First-principles data

formula, case, method, remark, stable charge state at the VBM of amorphous In3GaZn2O8 [e], most stable charge state when E_F lies at the CBM of a-In3GaZn2O8 [e]
near-interface Zn_Hf in an a-HfO2/a-In3GaZn2O8 stack, "layer: amorphous HfO2, distance from interface 1: 2.0 Å, bonded atoms: 8 O", HSE06, one site in one model; shallow levels aren't counted; includes a wider rearrangement of the stack, 2, -2